crystal; space group; functional; modulus of rigidity [GPa]; E [GPa]; Poisson ratio; density [g cm⁻³]; B [GPa]; elastic anisotropy (universal index)
Cu3GeO4; Cm; r2SCAN; 30.4; 82.6; 0.36; 5.83; 81.4; 2.6
Sc4SnC2Te; P-6m2; r2SCAN; 64.5; 160; 0.24; 5.12; 102; 0.00